Simulation summary

With r²SCAN+rVV10, we obtain for the reaction BH3(g) → BH2* + H* (dissociative adsorption) at the two atoms of one dimer (bare Ge and bare Ge) on bare Si(001)-2×1 capped with three atomic layers of Ge (A = 2.36 nm² per surface cell) a zero-point correction to the activation barrier (from the adsorbed state) of -0.05 eV, a zero-point correction to the transition-state energy (relative to the separated reactants) of 0.04 eV, a zero-point correction to the adsorption energy before reaction of 0.09 eV and a zero-point correction to the reaction energy (from the separated reactants to the product) of 0.06 eV. Calculations on the etch step *Al + *NH2 + HCl(g) → *Al-Cl + NH3(g) (HCl turning NH2 into NH3) on AlN(0001) with 0.75 ML NH2 and 0.25 ML NH3 on the top-layer Al sites (simulation cell of 1.00 nm²) with r²SCAN+rVV10 (remark: the polar slab has an unscreened field; the saddle covers only a later part of the step; the saddle may be that of another motion) yield a zero-point correction to the activation barrier (from the start of the path) of 0.03 eV and a zero-point correction to the transition-state energy (relative to the separated reactants) of 0.22 eV. With r²SCAN+rVV10, we obtain for the etch step (*O)Si(OH)3 + H2O(g) → *OH + Si(OH)4(g) (H2O breaking the last Si-O back bond, with a neighbouring group of the surface as the proton's relay; once the site has reacted with 2 H2O) on α-cristobalite SiO2(101) with 4.9 single silanols per nm² (1.63 nm² cell) a zero-point correction to the activation barrier (from the adsorbed state) of -0.08 eV, a zero-point correction to the transition-state energy (relative to the separated reactants) of 0.04 eV, a zero-point correction to the adsorption energy before reaction of 0.12 eV and a zero-point correction to the reaction energy (from the separated reactants to the separated products) of -0.03 eV. With r²SCAN+rVV10, we obtain for the reaction SiH2Cl2(g) → SiHCl2* + H* (dissociative adsorption; SiHCl2 goes to the As atom and H to the Si atom) at the two atoms of one dimer (bare Si and bare As) on bare silicon (001) wafer surface, 2×1 reconstructed (A = 2.36 nm² per surface cell) a zero-point correction to the activation barrier (from the adsorbed state) of -0.03 eV, a zero-point correction to the transition-state energy (relative to the separated reactants) of -0.02 eV, a zero-point correction to the adsorption energy before reaction of 0.01 eV and a zero-point correction to the reaction energy (from the separated reactants to the product) of 0.02 eV.